First-principles data

1. low-density amorphous structure of InGaZnO$_4$ at 5.24 grams per cubic centimetre, Ga atom (with a share of the trapped electrons; neighbours O at 1.87, 1.87 and 1.93 Å; nearest metal Zn at 2.32 Å; 3.42 Å from the defect) at an O vacancy holding one H (charge -1; as H on metal; the missing O was bonded to 1 In and 2 Zn; nearest metals Zn at 1.9 Å, In at 2.4 Å, Zn at 2.8 Å, Ga at 3.2 Å and Ga at 3.4 Å): r²SCAN (remark: not checked against measurements; a learned potential made the glass; metals trap two of the electrons, and in HSE06 such forms are almost never as stable as charge +1; without the cell's charged background, about 0.2 eV higher per unit of positive charge; with the core hole its sign may differ) initial-state Ga 1s binding-energy shift (relative to its element's mean in the defect-free film) -0.43 eV, initial-state Ga 1s binding-energy shift (relative to the same atom without the defect) -0.59 eV